ordered Ge0.5Si0.5O2 (space group P2_1, no. 4), (100) slab, 4.4 Å slab by GGA-PBE → electron affinity 4.16 eV